1. YRb3Cl6 (R-3, no. 148): DFT (LDA) E_form -2.33 eV atom⁻¹
2. BiAgLiNa (F-43m, no. 216): DFT-HSE06 (remark: doubtful: it includes the strain energy of another functional's geometry) E_form -0.37 eV atom⁻¹